With v2-sregTM, we obtain for monoclinic Si$_{7}$C in Pm a calculated band gap of 0.0 eV. Calculations on monoclinic NbCa$_{2}$N$_{3}$ in C2/c with DFT-r2SCAN yield a calculated smallest direct gap of 2.770 eV.